{"compound": "Cs2O", "space_group": "R-3m", "system": "(11-20) face, thickness t = 6.4 Å", "method": "LDA", "electron affinity [eV]": 1.10, "experiment": "Cs2O (R-3m): electron affinity 0.6 eV"}